Q: What does vdW-DF-cx give for MoHf2Se3Te3 (space group P3m1) (on the lattice of MoW2Se3Te3)?
A: The density of electronic states g(E) within roughly 0.2 eV on either side of the Fermi level is 0.339 states/eV per atom.

Q: What does r2SCAN+rVV10 give for V6RuCo (space group Pm-3)?
A: The density of electronic states g(E) within roughly 0.2 eV on either side of the Fermi level is 0.770 states/eV per atom.

Q: What does PBEsol give for Cu2NiSn (space group R3m)?
A: The density of electronic states g(E) within roughly 0.2 eV on either side of the Fermi level is 0.415 states/eV per atom.

Q: What does vdW-DF give for TlFeSe2 (space group C2/m) (-2% uniaxial strain along [010]) (remark: not the ground state; doubtful)?
A: The density of electronic states g(E) within roughly 0.2 eV on either side of the Fermi level is 0.699 states/eV per atom.

Q: What does PBEsol give for FeSn2 (iron distannide) (space group I4/mcm) (-0.8% equibiaxial strain in (001))?
A: The density of electronic states g(E) within roughly 0.2 eV on either side of the Fermi level is 0.536 states/eV per atom, the spin polarization P close to the Fermi level is -29.85 %, the maximum local spin moment is 1.527 Bohr magnetons, the magnetocrystalline anisotropy energy (positive for an easy axis) is -0.249 meV per atom, the magnetocrystalline anisotropy energy per unit volume (positive values favor an easy axis) is -2.232 MJ/m³ and the atomic orbital magnetic moment (most magnetic element) is 0.038 Bohr magnetons.
When unstrained FeSn2 (tetragonal, I4/mcm) is measured, the ordered moment is 1.6 μB (for Fe, neutron diffraction).

Task: estimate the r2SCAN+D3(BJ) result for CsGaCl3 (space group Pm-3m) (started as Pm-3m).
Answer: density of electronic states g(E) within roughly 0.2 eV on either side of the Fermi level 0.166 states/eV per atom

Q: What does PBEsol give for L12 TaCo3 (space group Pm-3m)?
A: The density of electronic states g(E) within roughly 0.2 eV on either side of the Fermi level is 0.991 states/eV per atom and the average band velocity magnitude at E_F is 2.523 10⁵ m/s.

Task: estimate the TM result for Be5Fe (space group F-43m) (-1.5% uniaxial strain parallel to [001]).
Answer: density of electronic states g(E) within roughly 0.2 eV on either side of the Fermi level 0.500 states/eV per atom, spin polarization P close to the Fermi level -66.32 %, maximum local spin moment 1.475 Bohr magnetons, strain-induced change in total energy 1.395 meV per atom and tension-positive uniaxial stress -3.805 GPa

Task: estimate the r2SCAN result for PdAuGa2 (space group P4/mmm).
Answer: density of electronic states g(E) within roughly 0.2 eV on either side of the Fermi level 0.262 states/eV per atom

Q: What does HISS give for VNi3 (space group P63/mmc) (on the lattice of VCu3)?
A: The density of electronic states g(E) within roughly 0.2 eV on either side of the Fermi level is 0.278 states/eV per atom, the spin polarization P close to the Fermi level is 20.19 % and the maximum local spin moment is 2.555 Bohr magnetons.

Task: estimate the rVV10 result for Bi3S4 (space group R-3m).
Answer: density of electronic states g(E) within roughly 0.2 eV on either side of the Fermi level 0.361 states/eV per atom, elastic stiffness coefficient c11 59.89 GPa, elastic stiffness coefficient c12 60.91 GPa, elastic stiffness coefficient c13 28.79 GPa, elastic stiffness coefficient c33 39.44 GPa and elastic stiffness coefficient c44 19.19 GPa

Task: estimate the HSE06 result for Sn3Ge (space group I-42d) (in the unit cell of InSn3).
Answer: density of electronic states g(E) within roughly 0.2 eV on either side of the Fermi level 0.448 states/eV per atom

Task: estimate the LDA result for Co5CuAl4 (space group P4/mmm) (in the unit cell of Ir5CuAl4).
Answer: density of electronic states g(E) within roughly 0.2 eV on either side of the Fermi level 0.858 states/eV per atom, spin polarization P close to the Fermi level -46.19 % and maximum local spin moment 0.631 Bohr magnetons

Q: What does WC give for FePd2Ni (space group P2/m) (at p = 12 GPa)?
A: The density of electronic states g(E) within roughly 0.2 eV on either side of the Fermi level is 0.926 states/eV per atom, the average band velocity magnitude at E_F is 3.145 10⁵ m/s, the spin polarization P close to the Fermi level is -69.14 % and the maximum local spin moment is 3.012 Bohr magnetons.

Task: estimate the TPSS result for TiRuRhAl (space group F-43m) (-1.2% equibiaxial strain in (110)).
Answer: density of electronic states g(E) within roughly 0.2 eV on either side of the Fermi level 0.058 states/eV per atom

Q: What does LDA give for Heusler MnNi2Sb?
A: The density of electronic states g(E) within roughly 0.2 eV on either side of the Fermi level is 0.558 states/eV per atom, the average band velocity magnitude at E_F is 4.530 10⁵ m/s, the spin polarization P close to the Fermi level is -7.34 % and the maximum local spin moment is 3.334 Bohr magnetons.

Task: estimate the vdW-DF3-opt2 result for MgLaNi2Ga2 (space group P-3m1) (+2.4% biaxial strain in the (0001) plane, other dimensions held).
Answer: density of electronic states g(E) within roughly 0.2 eV on either side of the Fermi level 0.659 states/eV per atom, strain-induced change in total energy 13.76 meV per atom and average in-plane stress (σ_xx + σ_yy)/2 (tensile > 0) 4.971 GPa

Task: estimate the HLE17 result for ikunolite (Bi4S3) (space group R-3m).
Answer: density of electronic states g(E) within roughly 0.2 eV on either side of the Fermi level 0.179 states/eV per atom

Task: estimate the LDA result for Hf4Mo (space group R-3m).
Answer: density of electronic states g(E) within roughly 0.2 eV on either side of the Fermi level 0.884 states/eV per atom

Q: What does r2SCAN give for Fe5Ge2 (space group C2/m) (ferromagnetic order)?
A: The density of electronic states g(E) within roughly 0.2 eV on either side of the Fermi level is 0.517 states/eV per atom, the spin polarization P close to the Fermi level is -38.83 % and the maximum local spin moment is 2.701 Bohr magnetons.

Task: estimate the LDA result for W2ReS4Se2 (space group Cm) (at p = 4 GPa).
Answer: density of electronic states g(E) within roughly 0.2 eV on either side of the Fermi level 0.447 states/eV per atom

Task: estimate the vdW-DF-cx result for HfNbN (space group P4/nmm).
Answer: density of electronic states g(E) within roughly 0.2 eV on either side of the Fermi level 0.506 states/eV per atom

Q: What does WC give for LuAlSi2 (space group P-3m1)?
A: The density of electronic states g(E) within roughly 0.2 eV on either side of the Fermi level is 0.269 states/eV per atom.

Task: estimate the PBEsol+SOC result for UFe4C4 (space group I4/m) (remark: doubtful: a missing or small moment may come from starting with too little spin, or none).
Answer: density of electronic states g(E) within roughly 0.2 eV on either side of the Fermi level 1.308 states/eV per atom and maximum local spin moment 0.014 Bohr magnetons

Q: What does PBEsol give for TaRu2In (space group Fm-3m) (shear strain of +6.75% between the [110] and [001] directions) (remark: doubtful: the average over energy may be far from the value at the Fermi level itself, and can even change the other way)?
A: The density of electronic states g(E) within roughly 0.2 eV on either side of the Fermi level is 0.120 states/eV per atom.

Q: What does HSE06 give for NiIrGe2 (space group P21/m)?
A: The density of electronic states g(E) within roughly 0.2 eV on either side of the Fermi level is 0.219 states/eV per atom.

Q: What does PBEsol give for Pt5Au3 (space group R-3m) (in the unit cell of Pt5Pd3) (remark: doubtful)?
A: The density of electronic states g(E) within roughly 0.2 eV on either side of the Fermi level is 0.762 states/eV per atom.

Q: What does WC+SOC give for NiAu (space group Pm-3m)?
A: The density of electronic states g(E) within roughly 0.2 eV on either side of the Fermi level is 1.310 states/eV per atom and the average band velocity magnitude at E_F is 2.362 10⁵ m/s.

Q: What does MS-B86bl give for Al2B3N3P2 (space group I-4m2)?
A: The density of electronic states g(E) within roughly 0.2 eV on either side of the Fermi level is 0.227 states/eV per atom.

Task: estimate the PBEsol result for Co4PtNi4 (space group I4/mmm) (-2.4% uniaxial strain parallel to [100]).
Answer: density of electronic states g(E) within roughly 0.2 eV on either side of the Fermi level 0.936 states/eV per atom, spin polarization P close to the Fermi level -61.61 %, maximum local spin moment 1.674 Bohr magnetons, strain-induced change in total energy 6.896 meV per atom and tension-positive uniaxial stress -8.478 GPa

Q: What does sX-LDA give for hcp copper (+1.5% equibiaxial strain in (0001))?
A: The density of electronic states g(E) within roughly 0.2 eV on either side of the Fermi level is 0.225 states/eV per atom and the average band velocity magnitude at E_F is 14.60 10⁵ m/s.

Q: What does r2SCAN give for ThCr2Si2-type BaRu2As2?
A: The density of electronic states g(E) within roughly 0.2 eV on either side of the Fermi level is 0.342 states/eV per atom.